At the DFT (r2SCAN) level, Mg5O6V in P-3m1 shows a volume of 9.4 Å3/atom.